## hydroxylated monoclinic HfO2(-111), with 2.3 terminal OH and 2.3 bridging OH per nm², surface Hf atom (bonded to 6 O and H; 1.6 Å below the adsorbate-free surface's top heavy atom) beside the adsorbed product of the step O-Hf(NMe2)3* → O-HfH(NMe2)2* + MeN=CH2 (earlier: Hf(NMe2)4 binds at O-H and loses NMe2 as HNMe2), coverage 0.76 per nm²
HSE06 ΔSCF on r²SCAN+rVV10 geometries results
remark: its lab check passed, but had no case like this; its calibration, in a metal, may not carry over; the product may have lower forms; less sure for a transition metal in a compound
Hf 4f7/2 core-electron binding energy (CEBE) from the adsorbate-free substrate's vacuum level on a scale anchored to one measured line: 21.33 eV

## non-crystalline SiO2 carrying 4.1 OH per nm² of surface, Hf atom (bonded to 4 O, and to O of the surface) of intact adsorbed Hf(OMe)4, adsorbed at an areal density of 0.69/nm²
r²SCAN ΔSCF on r²SCAN+rVV10 geometries results
remark: its lab check passed, but had no case like this; one small patch, and a learned potential made the glass; the surface is metastable, as it has a lower form; its calibration, in a metal, may not carry over; less sure for a transition metal in a compound
Hf 4f7/2 core-electron binding energy (CEBE) from the adsorbate-free substrate's vacuum level on a scale anchored to one measured line: 21.99 eV